According to PBE+U, triclinic Mg7FeGe4O16 in P-1, #2 has a volume of 11 Å^3/atom.

At the PBEsol level, orthorhombic Ge3Si7 in Imm2, #44 ((001)-plane biaxial strain: +0.8%) shows a calculated bandgap of 0.3 eV. When Si0.7Ge0.3 (alloy, amorphous) is measured, the optical gap is 1.55 eV (film, hydrogenated (a-Si1-xGex:H), glow discharge).

At the rigid-ion Morse (force field) level, MgZnSi2O6 in Cm shows a Hill-averaged shear modulus G_H of 81.80 GPa, an E_Hill of 206.4 GPa, a ν_VRH of 0.261, a longitudinal wave velocity of the polycrystalline aggregate of 7.955 km s⁻¹, an aggregate shear-wave velocity V_S of 4.522 km s⁻¹ and a Debye temperature from elastic constants of 693.8 K.

According to rev-vdW-DF2, trigonal WVSeTe3 in P3m1, #156 ((0001)-plane biaxial strain: +2.4%) has a lattice constant a of 3.570 angstrom, a length of lattice vector c of 13.51 angstrom, a volumetric mass density of 7.758 g/cc, a mean nearest-neighbour distance of 2.674 angstrom, a shortest bond length from Se to its first coordination sphere of 2.592 angstrom and a maximum first-shell bond length around selenium of 2.592 angstrom.